First-principles data

Crystal & Space group & Functional & Result \\
\hline
tetragonal MgPd5In2 & I4/mmm, no. 139 & DFT-r2SCAN & Pd 4d electron count per atom (filled states) 9.4; mean energy of the filled palladium 4d states measured from the Fermi level -2.99 eV; In 5s electron count per atom (filled states) 1.1; mean energy of the filled indium 5s states measured from the Fermi level -6.61 eV; In 5p electron count per atom (filled states) 2.1; mean energy of the filled indium 5p states measured from the Fermi level -3.83 eV \\
orthorhombic Ca2SnSe4 & Pnma, no. 62 & r²SCAN+rVV10 & elastic tensor component C44 16.2 GPa; elastic tensor component C55 16.6 GPa; elastic tensor component C66 13.0 GPa \\